Si2N2O (Cmc21), C on N's site next to N on O's site, charge +1, spin 1/2, about C1 symmetry, nucleus: Si with 3 N at 1.65 to 1.71 Å and 1 C at 1.83 Å, 1.71 Å from the atom with the most spin by r2SCAN on HSE06 geometries → net spin on the atom (in its Voronoi cell) 0.032 electrons
Si-O bond breaking by HF(aq) in SiO2 modeled as a SiF3-OSiH3 cluster, with 1 more explicit water and 1 M etchant, adduct-forming associative path by ωB97M-V/SMD//B3LYP-D4 (remark: this method missed its lab check; the change with temperature is unreliable) → Gibbs energy barrier at 80 °C (largest rise from the reactants or any minimum reached first) 66.5 kJ/mol, log10 of the Eyring rate per bond in s⁻¹ (80 °C, 1 mol/L of etchant) 3.0
a-In–Ga–Zn–O with cation ratio In:Ga:Zn = 2:1:1, O atom (bonded to 4 In; 2.73 Å from the defect) at an O vacancy holding two H (charge 0; as two H on metals; the missing O was bonded to 3 In; nearest metals In at 1.9 Å, In at 2.1 Å, In at 2.3 Å, In at 3.1 Å and Ga at 3.4 Å) by r²SCAN (remark: not checked against measurements; a learned potential made the glass; with the core hole its sign may differ) → initial-state O 1s binding-energy shift (relative to its element's mean in the defect-free film) -0.13 eV, initial-state O 1s binding-energy shift (relative to the same atom without the defect) 0.11 eV
cubic ZnS (F-43m) containing 1.6×10²¹ cm⁻³ substitutional Al on Zn sites (6.25% site fraction), periodically doped with neutral impurities, r2SCAN cell parameters from before doping, excluding SOC by LAK on r2SCAN geometries (remark: the same calculation in HSE06 missed its lab check; the sampled k-points may miss some valleys) → optical effective mass of the electrons 0.537 m_e, unscreened plasma energy 2.03 eV
Zr (P6_3/mmc, #194), C_i defect, in 1 bar CH4 + 1 bar H2, provided no compound precipitates by r2SCAN+rVV10 on rescaled r2SCAN geometries (remark: the same calculation in r2SCAN missed its lab check on heats of solution; beyond the dilute limit, so only a formal value) → log10 of the solubility in C atoms per host atom (100 °C) 20.8, log10 of the solubility in C atoms per host atom (400 °C) 13.9, log10 of the solubility in C atoms per host atom (800 °C) 10.9
Mo(CH3NCH2)(N(CH3)2) adsorbed on Si-terminated Mo3Si(110) precovered with 14.8 Si per nm², in-plane cell area 1.35 nm² by optB88-vdW//rev-vdW-DF2 (remark: the same calculation in rev-vdW-DF2 missed its lab check on clean surfaces; the surface itself rearranges; the layer has a lower arrangement that the search missed) → formation energy (against Mo(s), CH4(g), NH3(g) and H2(g)) 2.87 eV, change in adsorption energy from the clean surface (positive if weaker) 0.40 eV
Si dangling bond with two Si and one O back bonds near the Si(001)/HfSiO4 interface, 0.7 Å into the Si from interface 1, the upper (001) face of Si against HfSiO4, total charge 0, reaction: Si-H + HCl → Si-Cl + H2 by r²SCAN (remark: one path at one site in one model; the products have a lower arrangement; only H's modes are counted; not checked against measurements) → zero-point correction to the forward barrier (with hydrogen) -0.040 eV, zero-point correction to the forward barrier (with deuterium) -0.028 eV, zero-point correction to the reverse barrier (with hydrogen) -0.035 eV, zero-point correction to the reverse barrier (with deuterium) -0.025 eV, zero-point correction to the reaction energy (with hydrogen) -0.004 eV, zero-point correction to the reaction energy (with deuterium) -0.003 eV
reaction Ti(N(CH3)2)4* → Ti(CH3NCH2)(N(CH3)2)3* + H* on Si/Ti-terminated Ti5Si3(0001) by optB88-vdW//rev-vdW-DF2 (remark: the same calculation in rev-vdW-DF2 missed its lab check; the program warned about an electronic state) → activation barrier from the adsorbed reactant 0.73 eV, energy of the transition state relative to the gas-phase reactant -2.65 eV
the reaction TiF4* + SiI3* → TiF3* + SiFI3* on Si/Ti-terminated C54-TiSi2(131) (axes a < b < c) by harmonic transition-state theory on RPBE//rev-vdW-DF2 (remark: an adsorbate has partly split; close to its periodic image, so may depend on the cell's size; only an estimate, as no saddle converged) → log10 of the backward rate constant in s⁻¹ (300 °C, per site at unit coverages) -0.9
a-In–Ga–Zn–O with cation ratio In:Ga:Zn = 1:4:1, O atom (neighbours Ga at 1.80 Å (which has 4 O), Ga at 1.83 Å (4 O); 2.56 Å from the defect) at interstitial H (charge -1; as H on metal; nearest metals Ga at 1.7 Å, Zn at 1.9 Å, Ga at 2.5 Å, Ga at 2.6 Å and Ga at 3.2 Å) by r²SCAN (remark: such values missed their lab check; a learned potential made the glass; usually not the lowest form at this charge) → quadrupole coupling C_Q of ¹⁷O -6.26 MHz, field-gradient asymmetry η 0.41
clean (110) facet of RuAl, ordered monolayer of the thiol C12H10S (R-SH → RS* + ½ H2, R = biphenyl-4-yl) by optB88-vdW on rev-vdW-DF2 geometries (remark: this kind of calculation missed its lab check; r2SCAN+rVV10's magnetism here may be an artefact; at one density or more, a ring has leant over, and binds through its carbons) → packing density with the lowest energy per molecule (out of 3.19 and 3.99) 3.19 molecules/nm²
gallium zinc oxide (amorphous, 1 Ga per 5 Zn), Ga atom (bonded to 4 O; 2.89 Å from the defect) at an O vacancy holding one H (charge +1; as H on metal; the missing O was bonded to 1 Ga and 2 Zn; nearest metals Zn at 1.7 Å, Zn at 1.8 Å, Ga at 2.9 Å, Zn at 3.0 Å and Zn at 3.5 Å) by r²SCAN (remark: not checked against measurements; a learned potential made the glass; without the cell's charged background, about 0.2 eV higher per unit of positive charge; with the core hole its sign may differ) → initial-state Ga 1s binding-energy shift (relative to its element's mean in the defect-free film) 0.41 eV, initial-state Ga 1s binding-energy shift (relative to the same atom without the defect) 0.40 eV
amorphous-phase LaAlO3, one H2O molecule, in the limiting constriction of one cell, whose centre lies 1.14 Å from the nearest atom of the undistorted network, shortest contact 1.40 Å for H···O by transition-state theory on r2SCAN+rVV10 (remark: not checked against measurements; a learned potential made the glass; bonds of the glass change; for the intact gas, which may also react with the glass; the gas reacts beyond the saddle; one of the path's saddles is unconfirmed, so the barrier may be too low; a lower path may be missing; uncertain by an order of magnitude or more; a real film may be far more permeable) → log10 of the permeability in mol/(m s Pa) (that cell's, dilute gas, 200 °C) -33.2, log10 of the permeability in mol/(m s Pa) (that cell's, dilute gas, 400 °C) -28.3
indium gallium oxide (amorphous, 1 In per 1 Ga), O atom (bonded to 2 In and 1 Ga; 2.79 Å from the defect) at interstitial H (charge -1; as H on metal; nearest metals In at 1.7 Å, Ga at 2.7 Å, In at 2.8 Å, Ga at 2.8 Å and Ga at 3.4 Å) by r²SCAN (remark: not checked against measurements; a learned potential made the glass; usually not the lowest form at this charge; without the cell's charged background, about 0.2 eV higher per unit of positive charge; with the core hole its sign may differ) → initial-state O 1s binding-energy shift (relative to its element's mean in the defect-free film) -0.25 eV, initial-state O 1s binding-energy shift (relative to the same atom without the defect) -0.01 eV
a single In adatom at a B step (with a triangular microfacet) of Pt(111) by r2SCAN+rVV10 (remark: this method missed its lab check on barriers; the slab's magnetism may be an artefact) → hopping barrier on the upper terrace 0.120 eV, hopping barrier along the step's foot 0.277 eV, barrier for descending the step by a hop, from its upper edge 0.259 eV, Ehrlich-Schwoebel barrier by a hop (descent saddle less terrace saddle) 0.217 eV, barrier for descending the step by exchange, from its upper edge 0.764 eV, Ehrlich-Schwoebel barrier by exchange (descent saddle less terrace saddle) 0.722 eV
reaction Ni(CH2CHCH2)(Cp)* → Ni(Cp)* + CH2CHCH2* on Ni/Si-terminated NiSi(010) (axes b < a < c) by r2SCAN+rVV10//rev-vdW-DF2 (remark: this method puts whole depositions too far uphill) → reaction energy (each species adsorbed separately) -1.79 eV
C (Fd-3m, #227), Mg_C–Vac_C, charge +1, spin 3/2, about C2h symmetry, nucleus: C with 3 C at 1.48 to 1.52 Å and 1 Mg at 2.10 Å, 2.79 Å from the atom with the most spin, mean of 4 alike by DD-PBE0 on HSE06 geometries (remark: a state with opposed spins is lower; the ground state is unsure) → isotropic ¹³C hyperfine coupling a 29.1 MHz, axial ¹³C hyperfine coupling b (A∥ = a + 2b) 11.0 MHz, net spin on the atom (in its Voronoi cell) 0.287 electrons
ferroelectric orthorhombic HfO2, Al_Hf–Ta_Hf, charge -1, spin 1/2, about C1 symmetry, nucleus: Hf with 7 O at 2.08 to 2.26 Å, 3.36 Å from the atom with the most spin by HSE06 (remark: the electron may be partly the host's own) → net spin on the atom (in its Voronoi cell) 0.007 electrons, net d spin on the atom (in its PAW sphere) 0.007 electrons
additional He atom in a-Ti42Si8N50, single cell, highest saddle of the easiest percolating path, neighbours Ti 1.96, N 2.17, N 2.25 Å, no ZPE by r²SCAN (remark: not checked against measurements; a cell of the glass isn't fully settled; the settled glass's own saddles weren't calculated, which makes the barrier unsure; for H in metallic glasses such barriers are mostly above the measured ones; a learned potential made the glass) → activation energy of permeation (per atom, from He gas) 1.88 eV
NbAl3 intermetallic (I4/mmm, #139), tI8 D0₂₂, stretched along [111] under uniaxial stress by PBEsol → true tensile stress (at 1% tensile strain) 2.54 GPa, true tensile stress (at 2.5% tensile strain) 6.06 GPa, true tensile stress (at 5% tensile strain) 11.1 GPa, true tensile stress (at 7.5% tensile strain) 15.3 GPa, true tensile stress (at 10% tensile strain) 18.4 GPa, true tensile stress (at 12.5% tensile strain) 20.6 GPa
Mo(CO)6* → Mo(CO)5* + CO* on silicon-terminated tetragonal MoSi2(112) with 6.1 preadsorbed Cl/nm², in-plane cell area 1.65 nm² by RPBE//rev-vdW-DF2 (remark: the surface itself rearranges; the search may have missed a lower arrangement of the layer; may include a further rebuilding of the surface) → energy of the transition state relative to the gas-phase reactant 2.00 eV
the gas-phase protolysis Ni(Me-amd)2 + N2H4 → Ni(Me-amd)(NH2NH) + HMe-amd, HMe-amd: N,N'-dimethylacetamidine, Me-amd: N,N'-dimethylacetamidinate by ωB97X-D3(BJ) → Ni-N distance (reacting bond in the first reactant) 1.92 Å, Ni-N Mayer bond order (reacting bond in the first reactant) 1.21, Hirshfeld charge on the Ni in the first reactant 0.18 e, H-N distance (reacting bond in the second reactant) 1.02 Å, H-N Mayer bond order (reacting bond in the second reactant) 0.99
antipolar Pbca-ZrO2 with 12.5% of the host cations replaced by gallium and 3.12% of the oxygen sites left vacant to compensate, lattice-matched to the polar phase's (001) plane under -2% biaxial strain, own minimum-energy orientation, cation disorder from a single Zr28Ga4O62 SQS by LDA (remark: not checked against measurements) → energy relative to the monoclinic film 19.0 meV per formula unit
diamond cubic Si (Fd-3m), interstitial Cl, charge 0, spin 1/2, about C2 symmetry by DD-PBE0 on HSE06 geometries (remark: the cell is far too small for this state; sensitive to the k-mesh) → net spin on all the Cl atoms 0.01 electrons, net spin on all the Si atoms 0.99 electrons